Calculated properties

With r2SCAN, we obtain for the point defect Ni_{i} in zircon (ZrSiO4) a binding energy of one added Ni atom of -4.20 eV, a volume that one added Ni atom takes up of 8.3 Å³ and a change of the cell's net moment with one Ni atom added of 0.00 μB.
Calculations on the point defect Ni_{i} in tetragonal Fe5AlSi4 (#123) with r2SCAN (remark: with the framework broken) yield a binding energy of one added Ni atom of -5.14 eV.
With r2SCAN, we obtain for the point defect Ni_{i} in orthorhombic FeAl6 (#63) a binding energy of one added Ni atom of 0.24 eV, a volume that one added Ni atom takes up of 10.9 Å³ and a change of the cell's net moment with one Ni atom added of 0.00 μB.
Calculations on the point defect Ni_{i} in rhombohedral HgCd2O3 (#166) with r2SCAN (remark: may include the filling of a band) yield a binding energy of one added Ni atom of -1.39 eV.
With r2SCAN, we obtain for interstitial Ni in L12 TiAl3 (Pm-3m) a binding energy of one added Ni atom of -0.96 eV, a volume that one added Ni atom takes up of 15.0 Å³ and a change of the cell's net moment with one Ni atom added of 0.00 μB.
With r2SCAN, we obtain for the point defect Ni_{i} in orthorhombic YTa2N4 (#63) a binding energy of one added Ni atom of -1.21 eV, a volume that one added Ni atom takes up of 7.2 Å³ and a change of the cell's net moment with one Ni atom added of 0.00 μB.
Calculations on the point defect Ni_{i} in monoclinic Sr2AuGe2 (#12) with r2SCAN yield a binding energy of one added Ni atom of -0.73 eV, a volume that one added Ni atom takes up of 7.9 Å³ and a change of the cell's net moment with one Ni atom added of 0.00 μB.
With r2SCAN, we obtain for interstitial Ni in HfZr5N5 (C2/m) a binding energy of one added Ni atom of -1.19 eV, a volume that one added Ni atom takes up of 9.8 Å³ and a change of the cell's net moment with one Ni atom added of 0.00 μB.
Calculations on the point defect Ni_{i} in rhombohedral ordered Zr0.75Ti0.25N (#166) with r2SCAN yield a binding energy of one added Ni atom of -4.13 eV, a volume that one added Ni atom takes up of 15.4 Å³ and a change of the cell's net moment with one Ni atom added of 0.00 μB.
Calculations on the point defect Ni_{i} in tetragonal cadmium diphosphide with r2SCAN (remark: with the framework broken) yield a binding energy of one added Ni atom of -0.71 eV.
Calculations on the point defect Ni_{i} in monoclinic Zr5N6 (#12) with r2SCAN (remark: with the framework broken) yield a binding energy of one added Ni atom of -0.39 eV.
Calculations on the point defect Ni_{i} in orthorhombic manganese germanium nitride with r2SCAN (remark: with the framework broken) yield a binding energy of one added Ni atom of -3.39 eV.